Simulation summary

[the study of a defect (r2SCAN, against HSE06's band edges)] Bi2BaO6 (P-31m), Li_Bi defect: defect formation enthalpy at mid-gap E_F under the growth conditions most favourable to the defect = 2.71 eV
[the study of a defect (r2SCAN, against HSE06's band edges)] In2Ca3O6 (Pmc2_1), Cu_In defect: defect formation enthalpy at mid-gap E_F under the growth conditions most favourable to the defect = 1.05 eV
[the study of a defect (r2SCAN, against HSE06's band edges)] InS (Pnnm), Ge_S defect: defect formation enthalpy at mid-gap E_F under the growth conditions most favourable to the defect = 2.03 eV
[the study of a defect (r2SCAN+rVV10, against HSE06's band edges)] BiS2 (C2/m), Pb on Bi's site: defect formation enthalpy at mid-gap E_F under the growth conditions most favourable to the defect = 0.05 eV
[the study of a defect (r2SCAN, against HSE06's band edges)] BeGeAsP (Cc), Ir_Ge defect: defect formation enthalpy at mid-gap E_F under the growth conditions most favourable to the defect = 2.46 eV
[the study of a defect (r2SCAN, against HSE06's band edges)] ordered MgSn0.5Ge0.5N2 (Pmn2_1), Ag_i defect: defect formation enthalpy at mid-gap E_F under the growth conditions most favourable to the defect = 4.02 eV, interstitial incorporation energy of silver from its elemental phase, with the Fermi level at the centre of the band gap = 4.02 eV
[the study of a defect (r2SCAN, against HSE06's band edges)] Sr3(BO3)2 (Pnnm), interstitial H: defect formation enthalpy at mid-gap E_F under the growth conditions most favourable to the defect = 1.36 eV
[the study of a defect (r2SCAN, against HSE06's band edges)] Ca2Bi2O5 (P-1), N on O's site: defect formation enthalpy at mid-gap E_F under the growth conditions most favourable to the defect = 3.12 eV